PbLuInS₄ (space group Pnma) | DFT (r2SCAN) | volume 23.1 Å³/atom